Computed values

At the SCAN level, Li substituting for Au in Y3Au2Al7 in R-3m (25% Li) shows a DOS within ~0.4 eV of E_F of 0.356 states/eV per atom.
At the PBEsol level, In at the Sn position (site 4 of 5) in Sn5Cu6Au in Pm, monoclinic (1 in 10) shows a DOS within ~0.4 eV of E_F of 0.361 states/eV per atom.